crystal  system  method  remark  ω_harm [cm⁻¹]
Ir(111) with no preadsorbed species  band of the Zn-C stretch of CH2 bonded to C and Zn (one mode per cell) at the reacting site before the step ZnEt* → Zn* + Et* (earlier: ZnEt2 dissociates at its bond to Et), cell area 1.0 nm²  rev-vdW-DF2  such values missed their lab check in r2SCAN+rVV10  501